First-principles data

Compound & System & Method & Remark & Root-mean-square width of the entire electron spin resonance spectrum arising from indium, gallium and hydrogen hyperfine interactions [mT] & Second-moment width √M$_{2}$ of the full In, Ga and H ESR hyperfine envelope omitting the nucleus with the largest share of M$_{2}$ [mT] & Effective fraction of the ~170-atom cell over which the spin is delocalised (participation ratio) \\
\hline
low-density amorphous InGaZnO$_{4}$ (5.24 g/cm³) & O vacancy holding one H (charge 0; as H on metal; the missing O was bonded to 2 Ga and 1 Zn; nearest metals Ga at 1.8 Å, Ga at 2.0 Å, Zn at 2.3 Å, In at 3.4 Å and In at 3.9 Å) & LAK on r2SCAN geometries & not checked against measurements; a learned potential made the glass; it may ionize in a larger cell; this form is never the stable one in HSE06 & 173.4 & 18.4 & 0.024 \\